Simulation summary

A neutral vacancy on the Se sublattice (next to 3 Hg and 1 Mg) in Mg2HgZn2Se5 (space group Cm, No. 8) (30-atom supercell) was studied in r²SCAN, where its average outward displacement of the defect's nearest neighbors equals -0.448 Å and its maximum change in position of a host atom equals 0.660 Å.
A neutral Ge antisite on the Pd site (site 1 of 5) in Pd12Ag3Ge (space group P4/mmm, No. 123) (32-atom supercell) was studied in r²SCAN, where its average DOS within approximately ±0.4 eV of the Fermi level equals 0.754 states/eV per atom.
A neutral Ti vacancy (site 2 of 2) in Ti4AuGaC2 (space group P-6m2) (32-atom cell, from the pure elements) was studied in PET-OMAD-S (machine-learned potential), where its E_f equals 4.80 eV.
Within MACE-MPA-0 (machine-learned potential), the (010) surface plane of Ca2Pd2Ga (space group C2/c, No. 15) (8.5 Å thick film) is found to have a specific surface energy of 0.87 J/m².
Within r2SCAN+D3(BJ)-ATM, Se substituting for Be in wurtzite-derived BeSiN2 (6.25% Se doping) (remark: doubtful: the cell isn't fully relaxed) is found to have a theoretical max. energy gap near EF of 2.287 eV and a theoretical ε(lowest unoccupied) − ε(highest occupied) of 2.287 eV.
Zr3Ta3NiGe2 (space group P-62m, No. 189) was studied in DFT-LDA (remark: doubtful: it includes the strain energy of another functional's geometry), where its formation energy per atom equals -0.35 eV/atom.
Within mBEEF, a (001)-oriented film of Sc2Zr2N3 (roughly 11 angstroms thick, using the ordered phase's crystallographic axes) is found to have a work function of 3.49 eV.
Within GGA-PBEsol, Ni6ZnGe (space group P4/mmm, No. 123) is found to have an atomic volume of 10.9 Å³/atom.